The (10-11) surface of Au4Zn (R-3m, rhombohedral) (10.0-Å-thick slab) was studied in r²SCAN+SOC, where its density of states within about 0.2 eV of the Fermi level equals 0.311 states/eV per atom.
Within N12, Cu incorporated on the Pd sublattice in Ca5GePd2 (Fmmm, orthorhombic) (1 in every 8 substituted) (remark: doubtful: it includes the strain energy of another functional's geometry) is found to have a substitution energy of 1.20 eV.